[HSE03] Pt₅Fe(10-10) slab (P-62m), 4.1 Å film: net spin moment = 1.1 μ_B/atom
[DFT (PBEsol)] Mn4NiPd3 (I4/mmm) (remark: not the ground state): net spin moment = 2.2 μ_B/atom